{"compound": "ScTaPb2Ge2", "space_group": "C2", "method": "r²SCAN", "remark": "doubtful: it includes the strain energy of another functional's geometry", "enthalpy of mixing ΔH_mix from the F222 end members ScTaGe4 and ScTaPb4 [meV per atom]": 92.68}
{"compound": "monoclinic ScTaPb3Ge", "space_group": "C2", "method": "GGA-PBE", "remark": "doubtful: the cell and its end members may not have kept one structure", "enthalpy of mixing ΔH_mix from the F222 end members ScTaGe4 and ScTaPb4 [meV per atom]": 76.91}